first transition state in the aqueous cleavage of the Si-H bond of SiH-H on an edge of a ten-atom cage cut from silicon and capped with H, as on a (100) face (a cluster model of silicon) by HF2⁻, 3 further explicit waters, etchant at 1 mol/L, associative path; at this point: Si-F forms and 2 H transfers by B3LYP-D4/C-PCM -> Si-H distance (bond to the leaving group) 1.486 Å, magnitude of the imaginary frequency 162 cm-1, Si-F distance (forming bond) 2.157 Å, angle between the forming bond and the bond to the leaving group 79 degrees